DFT results

1. Al3 Cu2 La1 in Cmcm, orthorhombic: r²SCAN states at the Fermi level 0.31 per eV per atom